Computed values

## gas-phase reaction [InMe]2 → 2 InMe
a collision-limit estimate on PBE0-D3(BJ) results
remark: not checked against measurements
upper-limit estimate of log10(k_∞ / s⁻¹) at T = 200 °C: 11.6
upper-limit estimate of log10(k_∞ / s⁻¹) at T = 300 °C: 12.4
upper-limit estimate of log10(k_∞ / s⁻¹) at T = 400 °C: 13.1

## gas-phase dissociative ionization e⁻ + Ru(acac)(CO) → Ru(acac)⁺ + CO + 2 e⁻, acac: acetylacetonato
B2GP-PLYP-D3(BJ)//ωB97X-D3(BJ) results
remark: not checked against measurements
minimum energy thermochemically required for the reaction at 0 K: 9.18 eV

## TaCl₅ adsorbed on an amorphous Al₂O₃ surface carrying 7.2 F per nm², molecular adsorption, coverage 0.90 nm⁻²
r2SCAN+rVV10 results
remark: not checked against measurements; one small patch, and a learned potential made the glass; the surface is metastable, as it has a lower form; a bond of the surface opens
energy of adsorption, negative when adsorption is favorable: -1.49 eV

## gas-phase electron-impact dissociative ionization e + CH₂Br → CH₂⁺ + Br + 2e
ωB97M-V//ωB97X-D3(BJ) results
remark: not checked against measurements
minimum energy thermochemically required for the reaction at 0 K: 13.63 eV

## m-Hf₀.₅Zr₀.₅O₂ (-111) slab in vacuum (P21/c, 6 cation layers), Hf and Zr in alternate planes, bare, doped with 2 La for Hf and 1 O vacancy per 44 Å² cell, dopants in the middle layers
r2SCAN+rVV10 results
remark: not checked against measurements
solution energy (hexagonal La₂O₃ consumed, monoclinic HfO₂ formed): 0.991 eV per La
absolute change on doping in the vacuum-level difference between the two faces: 0.32 eV

## reaction Ir(cod)(Cp)* → Ir(Cp)* + cod* on Ir(111), cod: 1,5-cyclooctadiene
rev-vdW-DF2 results
remark: DFT didn't follow the whole path
Ir–C distance in the transition state, breaking bond: 2.30 Å
TS imaginary mode frequency with a frozen slab (absolute value): 171 cm^-1
Q_ads^TS (Bader, net): 0.47 e
zero-point energy contribution to the forward activation barrier: -0.11 eV

## gas-phase abstraction Ir(EtCp)(chd) + H → Ir(cyclo[CH2CHCHCHCHCH])(EtCp) + H2, chd: 1,3-cyclohexadiene
r2SCAN-D4//ωB97X-D3(BJ) results
remark: the same calculation in ωB97M-V missed its lab check on transition metals' reaction enthalpies
enthalpy of reaction at 298 K: -75.7 kJ mol⁻¹

## H substituting for one W atom at a depth of 4.4 Å in W(110), H sits at the side of the vacancy, whose formation is included
RPBE on rescaled rev-vdW-DF2 geometries results
remark: the same calculation in rev-vdW-DF2 missed its lab check on pure metals
substitution energy (H taken from gaseous ½ H2, W returned to solid W): 3.02 eV

## Al-terminated Al₃Ta(110) with one Ta atom 1.3 Å below the surface replaced by Ga, structural relaxation displaces gallium from the site
BEEF-vdW on rescaled rev-vdW-DF2 geometries results
remark: the same calculation in rev-vdW-DF2 missed its lab check on pure metals
Ga-on-Ta defect formation energy E_f (chemical potentials: gas-phase GaH₃ − 3/2 H₂ for Ga, elemental solid for Ta): 0.15 eV
solute segregation energy (zero at the corresponding site 4.0 Å deep, negative where this site is more stable): -0.56 eV

## CO adsorbed on Al/Rh-terminated RhAl(110)
rev-vdW-DF2 results
remark: this method missed its lab check
E_ad (negative = bound): -1.88 eV
E_f [CH₄(g)/H₂O(g)/H₂(g) reference]: 0.87 eV

## reaction RuH2(PF3)4(g) + Al(CH3)3(g) + 1/2 H2(g) → RuAl(s) + 4 PF3(g) + 3 CH4(g)
optB88-vdW//rev-vdW-DF2 results
remark: this method missed its lab check, putting depositions too far uphill
ΔE_rxn (electronic): -1.02 eV
ΔG_rxn (200 °C, each gas at 1 bar): -3.92 eV
ΔG_rxn (300 °C, each gas at 1 bar): -4.51 eV
ΔG_rxn (400 °C, each gas at 1 bar): -5.09 eV

## the second transition state in the aqueous cleavage of the Si-H bond of SiH2(SiH3)-H (a cluster model of silicon) by HF2⁻, 3 further explicit waters, etchant at 1 mol/L, associative path; at this point: Si-H breaks and H transfer
ωB97M-V/SMD//B3LYP-D4 results
Si(central)–H(leaving) Wiberg index: 0.38
IAO atomic charge at the Si centre: 0.73 e
IAO partial charge of the leaving hydrogen atom: -0.28 e

## regular-density glassy SiO₂ (structure created by bond switching), one H2 molecule
transition-state theory on rev-vdW-DF2 on r2SCAN+rVV10 geometries results
remark: the same calculation in r2SCAN+rVV10 missed its lab check on average over such films; the glass is a bond-switching model; uncertain by an order of magnitude or more; this model of silica is too open, and so too permeable; in some cells what the saddle joins is unconfirmed
log10 permeability in mol/(m s Pa) at 25 °C (dilute-gas limit, median of 5 cells): -17.6
log10 permeability in mol/(m s Pa) at 200 °C (dilute-gas limit, median of 5 cells): -15.9
log10 permeability in mol/(m s Pa) at 400 °C (dilute-gas limit, median of 5 cells): -15.0
log10 permeability in mol/(m s Pa) at 900 °C (dilute-gas limit, median of 5 cells): -14.0

## bulk bcc Fe, cell fully optimized at zero pressure
r2SCAN+rVV10 results
remark: not checked against measurements
lattice constant a: 2.857 Å

## 4L MoSe₂ with the stacking sequence AbA-CaC-AcA-CaC, site order: bottom to top, uppercase = anion
DFT-LDA results
remark: not checked against measurements; the LDA lacks long-range dispersion
interlayer binding energy per van der Waals gap: 13.34 meV/Å^2

## gaseous WCl2(NH2), name: amidodichlorotungsten
PBE0-D3(BJ)//ωB97X-D3(BJ) results
remark: not checked against measurements; a ground state's spin is unsure
adiabatic IP: 7.65 eV
EA_adiab: 0.88 eV
vertical electron detachment energy of the anion: 0.91 eV

## aqueous conversion of [Cu(C3H3O4)(H2O)4]⁺ (square pyramidal, doublet, ligand bound by 1 carboxyl O, protonated at carboxyl O) to [Cu(C3H3O4)(H2O)5]⁺ (octahedral, doublet, ligand bound by 1 carboxyl O, protonated at carboxyl O), balanced by liquid water; ligand, in any protonation state: malonate
ωB97M-V/SMD//B3LYP-D4 with 12 explicit outer waters and a learned potential's vibrations results
remark: not checked against measurements; unsure by about 10 kJ/mol
standard free energy change ΔG° at 25 °C: 6.0 kJ mol⁻¹

## (La,Ga):Hf₀.₅Zr₀.₅O₂, tetragonal P42/nmc, 3.12% La plus 3.12% Ga cation-site substitution with compensating vacancies on 1.56% of O sites, stress-free, Hf₁₅Zr₁₅LaGaO₆₃ SQS supercell, one configuration
DFT-LDA results
remark: not checked against measurements; the cell is held, and may deform if free
mean electronic dielectric constant: 5.35

## thermal ALD cycle RuO₄ / purge / CH₃CH(CH₃)OH / purge for Ru on Ru(0001), doses: 10 Pa for 2 s then 100 Pa for 10 s, with 5 s purges
a mean-field microkinetic model on RPBE//rev-vdW-DF2 (worse than guessing on published processes) results
remark: this model missed its lab check; no growth of Ru; that may be false, as this functional puts deposition too far uphill
net per-cycle Ru growth at 100 °C: 0.00 atoms/nm²

## gas-phase reaction TaEt5 + H2S → TaEt4(SH) + C2H6
CCSD(T)//PBE0-D3(BJ) results
remark: not checked against measurements
reaction enthalpy at 298 K: -133.9 kJ mol⁻¹

## amorphous HfO2 with 6.7 OH per nm², (cyclopentadienyl)tris(dimethylamido)hafnium adsorbed on a full inhibitor layer of HCOOH (bound by HCOOH + OH* → CHO2* + H2O; 6.7 per nm²), less one molecule per cell,, 1.19 nm² cell
transition-state theory on HSE06-D3(BJ)//r2SCAN+rVV10 results
remark: not checked against measurements; one patch of a glass that a learned potential made; with estimated vibrations
Arrhenius E_a for molecular desorption at 250 °C: 0.99 eV
log10 of the rate constant for non-dissociative desorption in s⁻¹ at 150 °C: 7.3
log10 of the rate constant for non-dissociative desorption in s⁻¹ at 250 °C: 9.6
log10 of the rate constant for non-dissociative desorption in s⁻¹ at 350 °C: 11.1

## amorphous InGaZnO₄ with a surface OH concentration of 6.9 per nm², reaction O-ZnEt* + H2O → O-Zn(OH)* + C2H6 (co-reactant's ligand exchange; following O-H* + ZnEt2 → O-ZnEt* + C2H6; the grafted Zn is bonded to two O of the surface), periodic surface cell, 1.16 nm²
r2SCAN+rVV10 results
remark: not checked against measurements; one patch of a glass that a learned potential made
adsorption energy before reaction (negative if bound): -1.03 eV
overall reaction energy, from separated reactants to separated products: -0.37 eV
reaction energy ΔE, separated reactants → separated products, at the most favorable site found: -0.99 eV
product-complex energy relative to the separated reactants (products adsorbed, not yet desorbed): -0.82 eV
desorption energy of the gaseous product: 0.44 eV

## bare Si(100) in the p(2×2) buckled-dimer reconstruction, O atom (bonded to C, and to Si of the surface) of intact adsorbed acetylacetone (enol), coverage 0.85 × 10¹⁴ cm⁻²
HSE06 ΔSCF on r2SCAN+rVV10 geometries results
remark: not checked against measurements; at best metastable, as a reacted form is lower
O 1s XPS chemical shift from O bound to C in gas-phase acetylacetone (Hacac): -0.32 eV

## Cl_O in amorphous In-Ga-Zn-O (In:Ga:Zn = 4:1:1), site-averaged
HSE06 (relaxed in HSE06) results
remark: a learned potential made the glass; not checked against measurements; the sites that gave a value needn't be typical
incorporation energy of ½Cl₂ into the O vacancy (initial charge +2, final charge +1, Fermi energy at the CBM, negative if exothermic): -0.97 eV

## CoSi (cobalt monosilicide) (P2₁3), P randomly substituted for Si, 12.0 defects per 100 lattice sites, i.e. 24% of the Si sublattice
DFT (PBEsol) results
rms displacement u_rms of atoms from their lattice sites: 0.05 Å
largest principal strain against the perfect crystal at equal volume (in any cell, uncertain by up to 2 points): 0.2 %

## the gas-phase dissociative ionization e⁻ + GeCl2(OH) → GeCl2⁺ + OH + 2 e⁻
B2GP-PLYP-D3(BJ)//ωB97X-D3(BJ) results
remark: not checked against measurements
minimum energy thermochemically required for the reaction at 0 K: 12.29 eV

## (Al, Ta) co-doped rutile TiO₂ with 1 Al and 1 Ta on Ti sites in 8 formula units, lowest-energy config. found, (110) film strained to match MoO₂, s.g. Cm
r2SCAN+rVV10 results
remark: not checked against measurements; for one orientation of the dopants
ΔE_strain relative to the unstrained structure: 188.7 meV per formula unit
⟨σ_∥⟩ (tension positive): -9.1 GPa
film in-plane strain set through the basal cell parameter (positive in tension): 5.84 %
in-plane strain imposed via lattice parameter c (positive = tensile): -5.96 %

## gaseous InMeCl2, name: dichloro(methyl)indium
binary-encounter-Bethe (BEB) theory on Hartree-Fock orbitals with an ωB97M-V threshold results
remark: not checked against measurements
Maxwellian-averaged ionization rate coefficient at an electron temperature of 2 eV: 2.1e-16 m³/s
Maxwellian-averaged ionization rate coefficient at an electron temperature of 3 eV: 2.1e-15 m³/s
Maxwellian-averaged ionization rate coefficient at an electron temperature of 5 eV: 1.6e-14 m³/s
Maxwellian-averaged ionization rate coefficient at an electron temperature of 10 eV: 8.6e-14 m³/s

## silicon–fluorine bond hydrolysis in Si(OH)F₂-F by liquid water, extra explicit H2O: 3, medium: pure water, mechanism: associative
ωB97M-V/C-PCM//B3LYP-D4 results
remark: this method missed its lab check
Gibbs free energy of activation ΔG‡ at 25 °C for the greatest climb from the reactants or any previously reached minimum: 42.7 kJ mol⁻¹
log10 k (Eyring, per bond, k in s⁻¹, 25 °C, pure water): 5.3

## amorphous oxide of In and Ga in the atomic ratio 3:1, In atom (neighbours O at 2.13, 2.16, 2.17, 2.19 and 2.34 Å; H at 1.89 Å; nearest metal Ga at 3.24 Å; 1.89 Å from the defect) at interstitial H (charge -1; as H on metal; nearest metals In at 1.9 Å, In at 2.0 Å, Ga at 2.8 Å, Ga at 3.2 Å and In at 3.4 Å)
r2SCAN meta-GGA results
remark: such values missed their lab check, which had only other elements; a learned potential made the glass; usually not the lowest form at this charge
quadrupole coupling constant C_Q of ¹¹⁵In: 159 MHz
quadrupolar asymmetry: 0.49

## reaction C₂H₅F⁺(g) → C₂H₅(g) + F⁺(g), parent molecule: fluoroethane
ωB97M-V//ωB97X-D3(BJ) results
remark: not checked against measurements
E_diss at 0 K: 10.93 eV

## HfCp2Cl2 adsorbed on bare monoclinic WO3(001), molecular adsorption, coverage 0.92 nm⁻²
RPBE-D3//r2SCAN+rVV10 results
remark: not checked against measurements; at best metastable, as a reacted form is lower in r2SCAN+rVV10
energy of adsorption, negative when adsorption is favorable: -0.99 eV